Calculations on randomly distributed Zr_Al substitutional defects in cubic RuAl intermetallic (Pm-3m, no. 221) (6.1 defects per 100 lattice sites, i.e. 12% of the Al sublattice) with PBEsol yield a typical spacing from one zirconium atom to the closest other zirconium atom of 3.88 Å, a typical distance d(Zr–Al) to the closest Al atom of 2.98 Å, a typical distance d(Zr–Ru) to the closest Ru atom of 2.63 Å, a typical spacing from one aluminum atom to the closest other aluminum atom of 2.96 Å, a typical distance d(Al–Ru) to the closest Ru atom of 2.57 Å and a typical spacing from one ruthenium atom to the closest other ruthenium atom of 2.93 Å.